Crystal	Space group	System	Functional	Result	measured
InN	-	-	r²SCAN	lattice constant a 3.551 angstrom; length of lattice vector c 5.729 angstrom; mass density 6.839 g/cc; average nearest-neighbor distance 2.164 angstrom	a = 3.54, c = 5.74 Å (wurtzite), density 6.88 g/cm³
ordered PtNiGe$_{0.5}$Si$_{1.5}$	P4mm, no. 99	+2% isotropic strain within the (001) plane	GGA-PBE	lattice constant a 3.425 angstrom; length of lattice vector c 9.689 angstrom; mass density 9.705 g/cc; average nearest-neighbor distance 2.331 angstrom; minimum distance from Pt to its nearest neighbors 2.386 angstrom; distance from platinum to the furthest atom in its first coordination sphere 2.989 angstrom	-